Computed values

[GGA-PBEsol] Bi3AgO4Br2(110) slab (space group Amm2, #38), 3.9 Å thick: electron affinity (EA) = 3.88 eV
[r2SCAN+rVV10] melilite-type CuBa2Ge2O7(100) slab, 8.5 Å thick: electron affinity (EA) = 3.28 eV
[r²SCAN] CdRb2F2Cl2, film, in (100) orientation,, ~9 Å thick, indexed on the ordered crystal's axes, outermost Cd replaced by Cu: electron affinity (EA) = 4.95 eV
[SCAN] β-CuI (space group P-3m1, #164), nanosheet, number of layers: 1: electron affinity (EA) = 2.50 eV [measured: CuI (F-43m): electron affinity = 3 eV]
[HISS] AcOH (space group R-3m), (10-10) surface, 6.0 Å film: electron affinity (EA) = 1.86 eV
[r²SCAN] RhAgRb2Cl6, film, in (10-10) orientation,, with a thickness of about 12 Å, orientation given in the ordered crystal's own axes: electron affinity (EA) = 3.38 eV
[r²SCAN] InP(100) slab (space group P42/mnm, #136), 10.8 Å thick: electron affinity (EA) = 3.98 eV [measured: InP (F-43m): electron affinity = 4.3 eV ((100) face, cleaned and annealed surface, UV photoemission)]
[GGA-PBEsol] SnLaSbO6(11-20) slab (space group P312, #149), 8.0 Å thick: electron affinity (EA) = 4.66 eV